Formula; Symmetry; Method; Formation energy referenced to the Pnma phases of Y2O3 and La2O3 [meV per atom]
LaYO3; Pmn21; MACE-MPA-0 (machine-learned potential); 30.18